Calculated properties

When a surface O atom (bonded to Si, and to Ru of the adsorbate; accepting an H bond from O; 0.4 Å below the adsorbate-free surface's top heavy atom) beside the adsorbed product of the step O-Ru(C5H5)* + N2H4 → O-Ru(NHNH2)* + CpH (earlier: RuCp2 binds at O-H and loses Cp as CpH) on silanol-terminated SiO2 (α-cristobalite, (101) face) with 4.9 single ≡Si–OH sites per nm² (surface coverage 0.61 nm⁻²) is calculated with HSE06 ΔSCF on r2SCAN+rVV10 geometries (remark: its lab check passed, but had no case like this; the product may have lower forms), the O 1s binding energy (referenced to the vacuum level of the adsorbate-free surface, calibrated to one measured line) is 535.94 eV and the O 1s chemical shift referenced to the substrate's own O 1s line is -2.01 eV. We ran PBEsol ΔSCF on r2SCAN+rVV10 geometries on a surface O atom (bonded to H and 2 Al, and to Al of the adsorbate; donating 2 H bonds to O; 0.2 Å above the adsorbate-free surface's top heavy atom) beside intact adsorbed AlMe2F on (0001)-oriented α-Al2O3 with its surface hydroxylated to 15.3 bridging OH per nm² (surface coverage 0.73 nm⁻²) (remark: its lab check passed, but had no case like this) and found that its O 1s binding energy (referenced to the vacuum level of the adsorbate-free surface, calibrated to one measured line) is 536.48 eV and its O 1s chemical shift referenced to the substrate's own O 1s line is 2.14 eV. When a surface O atom (bonded to Hf, and to Ti of the adsorbate; accepting an H bond from O; level with the adsorbate-free surface's top heavy atom) beside the adsorbed product of the step O-H* + Ti(OiPr)4 → O-Ti(OiPr)3* + iPrOH on hydroxylated monoclinic HfO2(-111) surface (2.3 terminal OH/nm², 2.3 bridging OH/nm²) (surface coverage 0.76 nm⁻²) is calculated with r2SCAN ΔSCF on r2SCAN+rVV10 geometries (remark: its lab check passed, but had no case like this; the product may have lower forms), the O 1s binding energy (referenced to the vacuum level of the adsorbate-free surface, calibrated to one measured line) is 535.06 eV, the O 1s chemical shift referenced to the substrate's own O 1s line is -0.14 eV, the O 1s CLS in the initial-state approximation, relative to the substrate peak is 0.02 eV and the final-state (screening) contribution to the O 1s binding energy shift from the substrate line is -0.16 eV. When an O atom (bonded to 3 Al at 1.74 to 1.84 Å; 4.3 Å into the amorphous Al2O3 from the electrode's outer plane) in a stack of amorphous Al2O3 film with TaN(001) top and bottom electrodes and 4.8 × 10¹⁴ cm⁻² of extra oxygen is calculated with r2SCAN ΔSCF (remark: atoms' shifts narrowly missed their lab check; one small model of the interface; the stack has a lower, rebuilt form; the oxide's binding energies are probably too high), the O 1s XPS peak position in binding energy (EF = 0, calibrated to one measured peak) is 531.41 eV. We ran r2SCAN ΔSCF on r2SCAN+rVV10 geometries on a surface O atom (bonded to 2 Zn, and to C of the adsorbate; 0.8 Å below the adsorbate-free surface's top heavy atom) beside intact adsorbed hexafluorobutadiene on bare non-crystalline InGaZnO4 (surface coverage 0.86 nm⁻²) (remark: its lab check passed, but had no case like this; one small patch, and a learned potential made the glass; a bond of the surface opens) and found that its O 1s binding energy (referenced to the vacuum level of the adsorbate-free surface, calibrated to one measured line) is 538.43 eV, its O 1s chemical shift referenced to the substrate's own O 1s line is 2.39 eV, its O 1s CLS in the initial-state approximation, relative to the substrate peak is 1.36 eV and its final-state (screening) contribution to the O 1s binding energy shift from the substrate line is 1.03 eV.